Sn2ZnO3 (space group Pmn21), two-dimensional crystal, 1L nanosheet by r²SCAN+D3(BJ) → CBM effective mass 0.57 m0
K4CuAgSb2 (space group C2/m) by mBJ → CBM effective mass 0.50 m0
corundum-type Mg4Ta2O9 (space group P-3c1) by r2SCAN → CBM effective mass 1.27 m0
Na2HgF4 (space group C2/m) by r2SCAN → CBM effective mass 0.73 m0
YLuW2N6 (space group C2/c) by optPBE-vdW → CBM effective mass 1.38 m0
ScIn3GaN5 (space group Imm2) by vdW-DF2 → CBM effective mass 0.11 m0
TaIrZn2 (space group F-43m) by HISS → CBM effective mass 0.72 m0
Cd4ZnSe2Te3 (space group R3m) by r2SCAN → CBM effective mass 0.09 m0
Li2SrSe2 (space group P-3m1) by LDA → CBM effective mass 0.62 m0
Br4ICl3 (space group Imm2) by r²SCAN+D3(BJ) → CBM effective mass 1.54 m0
Hg2SeS (space group P21/m) by mTASK → CBM effective mass 0.49 m0
Ga3AlSb2As2 (space group Amm2) by r2SCAN → CBM effective mass 0.04 m0
ScPS4 (space group P-1), two-dimensional crystal, 2 ML by rVV10 (remark: doubtful: the result may have an error that comes from the set-up or the analysis) → CBM effective mass 1.13 m0
Na10AsPO8Te2 (space group P-4m2) by r2SCAN → CBM effective mass 0.36 m0
NaRhS2 (space group P-3m1) by mTASK (remark: doubtful) → CBM effective mass 0.53 m0
Rb2PdH4 (space group I4/mmm) by HSE06 → CBM effective mass 0.88 m0
CsKS2 (space group P-62m) by r2SCAN → CBM effective mass 0.55 m0
SrCuBiS3 (space group P21/m) by PBEsol (remark: doubtful) → CBM effective mass 0.48 m0
Pb4SSe3 (space group C2/m) by r2SCAN (remark: doubtful) → CBM effective mass 0.15 m0
TaPtAl (space group F-43m) by MS2 → CBM effective mass 0.14 m0
BaSrSI2 (space group P1) by HSE06+D3 (remark: doubtful) → CBM effective mass 0.84 m0
RbNaTeBr6 (space group P312) by PBEsol → CBM effective mass 1.43 m0
ZnTaNbN4 (space group Imma) by mBEEF → CBM effective mass 0.18 m0
CsRbPdSe2 (space group C2/m) by BEEF-vdW → CBM effective mass 0.77 m0